Calculated properties

Crystal & Symmetry & System & Method & Remark & Highest Γ-point phonon frequency [cm^-1] \\
\hline
LaAu$_{4}$Ga$_{3}$ & No. 123 & - & HSE06 hybrid DFT & without LO-TO splitting & 224 \\
Co2AlCu & P4mm & - & PET-OMat-S (machine-learned potential) & without LO-TO splitting & 316 \\
Eu2CuH6 & P-3m1 & - & MACE-MPA-0 (machine-learned potential) & without LO-TO splitting & 1173 \\
TaMo$_{6}$ & No. 139 & - & PET-MAD-S 1.6 (machine-learned potential) & without LO-TO splitting & 235 \\
C$_{26}$H$_{16}$ & No. 2 & under 2 GPa pressure & rVV10 & doubtful: the cell isn't fully relaxed; without LO-TO splitting & 3133 \\
Sn$_{2}$Te$_{5}$ & No. 12 & - & PET-MAD-S 1.6 (machine-learned potential) & without LO-TO splitting & 178 \\
LaMnTiSi2 & I-4m2 & - & DFT-LDA & without LO-TO splitting & 394 \\
XeF$_{4}$ & No. 87 & under 4 GPa pressure & r²SCAN+D3(BJ) & without LO-TO splitting & 542 \\
Cs$_{2}$NaSbO$_{4}$ & No. 82 & - & DFT (PBEsol) & without LO-TO splitting & 714 \\
Li₂LaRuO₆ & No. 225 & - & BEEF-vdW & without LO-TO splitting & 783 \\
Zr₁₂Al₅TlN₆ & No. 189 & - & PET-OMat-S (machine-learned potential) & without LO-TO splitting & 511 \\
Fe$_{3}$Al$_{2}$Si & No. 164 & - & DFT (PBEsol) & without LO-TO splitting & 407 \\
MoFe3 & Pmmn & - & EAM (force field) & doubtful: it relaxed to a cell whose proportions differ from the given one's by over 8%; without LO-TO splitting & 297 \\
VPbO$_{2}$ & No. 166 & - & MACE-MPA-0 (machine-learned potential) & without LO-TO splitting & 403 \\
ZrPt4Se8Te2 & P3m1 & - & r²SCAN+D3(BJ) & without LO-TO splitting & 255 \\
VRhTe & No. 216 & - & SOGGA & without LO-TO splitting & 191 \\
K$_{2}$Hf$_{2}$O$_{5}$ & No. 12 & - & MACE-MPA-0 (machine-learned potential) & without LO-TO splitting & 753 \\
C$_{4}$H$_{2}$N$_{2}$O$_{4}$ & No. 14 & under 4.5 GPa pressure & rVV10 & without LO-TO splitting & 3109 \\
LiZrRhGe & No. 216 & - & HSE06 hybrid DFT & without LO-TO splitting & 409 \\
HgAt$_{2}$ & No. 122 & - & DFT-LDA & without LO-TO splitting & 112 \\
La$_{2}$In$_{2}$SeS$_{5}$ & No. 8 & - & PET-OMat-S+D3(BJ) (machine-learned potential) & without LO-TO splitting & 332 \\
HgPb$_{4}$SSe$_{4}$ & No. 160 & - & PET-MAD-S 1.6 (machine-learned potential) & without LO-TO splitting & 237 \\
HgN$_{2}$ & No. 12 & - & DFT (PBEsol) & without LO-TO splitting & 2343 \\
Rb$_{3}$NiH$_{6}$ & No. 225 & - & MACE-MPA-0 (machine-learned potential) & without LO-TO splitting & 1484 \\
C$_{7}$H$_{7}$ClN$_{2}$O & No. 2 & - & rVV10 & without LO-TO splitting & 3168 \\
PrSeCl & P4/nmm & - & r2SCAN meta-GGA & without LO-TO splitting & 268 \\
ZrRuFeSn & No. 216 & - & optPBE-vdW & without LO-TO splitting & 214 \\
Ni$_{8}$Zn & No. 139 & - & DFT (PBEsol) & without LO-TO splitting & 274 \\
Pb$_{2}$MgSn$_{2}$Te$_{5}$ & No. 166 & - & PET-OMat-S (machine-learned potential) & without LO-TO splitting & 202 \\
PdPtSi$_{2}$ & No. 26 & - & HISS & without LO-TO splitting & 412 \\
WRuNi$_{2}$ & No. 139 & - & DFT (PBEsol) & without LO-TO splitting & 245 \\
LaPd$_{2}$Al$_{2}$ & No. 129 & +1% (001) biaxial strain & DFT (PBEsol) & without LO-TO splitting & 311 \\